| compound | space group | system | functional | remark | result | expt. |
|---|---|---|---|---|---|---|
| Hg₂PBr | P3m1, trigonal | cell parameters taken from Hg₂AsBr | PBEsol | - | density of states within about 0.2 eV of the Fermi level 0.301 states/eV per atom; mean Fermi velocity 5.794 10⁵ m/s | - |
| Fe₇Co | Im3̄m, cubic | (001) in-plane biaxial strain of -2.4% | PBEsol | - | net magnetic moment 2.19 μB/atom | - |
| ScAl₅N₆ | C2/m, monoclinic | -2% uniaxial strain parallel to [010] | PBEsol | without LO-TO splitting | highest zone-center phonon frequency 768 cm-1 | - |
| TiOsTe | F4̄3m, cubic | - | PBEsol | doubtful | hole mass (harmonic mean over directions) 0.434 m_e | - |
| calcite-type indium borate | - | - | r2SCAN+rVV10 | - | elastic constant C33 202.0 GPa; elastic constant C44 74.52 GPa; Poisson's ratio (Hill average) 0.310; longitudinal speed of sound in a polycrystal 7.154 km/s; transverse speed of sound in a polycrystal 3.756 km/s; elastic Debye temperature 572.8 K | - |
| ordered GaTe₀.₆S₀.₄ | I4/mmm, tetragonal | - | PBE+D3(BJ) | - | lattice constant a 3.967 Å; lattice constant c 28.35 Å; density 5.923 g/cm³; mean distance to the nearest neighbour 2.652 Å; shortest distance from Te to its first shell of neighbours 2.805 Å; longest distance from Te to its first shell of neighbours 2.849 Å | - |
| Ge5Si | P-3m1 | - | HSE06@PBE | - | calculated smallest direct gap 0.854 eV | - |
| HfZrTiSiO8 | P2 | -2% biaxial strain in the (100) plane | r²SCAN | - | lattice constant a 5.451 Å; lattice constant b 5.309 Å; lattice constant c 5.457 Å; density 5.595 g/cm³; mean distance to the nearest neighbour 1.870 Å; shortest distance from O to its first shell of neighbours 1.788 Å | - |
| ScBiO₂Te | I4mm, tetragonal | (110) in-plane biaxial strain of -2% | PET-OMAD-S (machine-learned potential) | - | lowest optical phonon at the zone centre (negative if imaginary) 80.25 cm⁻¹ | - |
| Mg2GaAl3O8 | C2/m | -2.4% biaxial strain in the (100) plane | HSE06@PBE | - | calculated band gap 5.76 eV | - |
| Al2O3 | R3m | +0.75% uniaxial strain along [11-20] | PBE | - | lattice constant a 3.031 Å; lattice constant c 17.48 Å; density 3.630 g/cm³; mean distance to the nearest neighbour 1.880 Å; shortest distance from O to its first shell of neighbours 1.755 Å; longest distance from O to its first shell of neighbours 2.016 Å | unstrained Al2O3 (phase not stated): density = 4 g/cm³ (fibre) |
| RuNbTe₄ | - | 2D slab, cell parameters taken from TaNbTe₄ | PBEsol | - | mean distance to the nearest neighbour 2.693 Å; height between the outermost atoms 3.712 Å; mean distance from the Ru site to its 6 nearest neighbours 2.679 Å | - |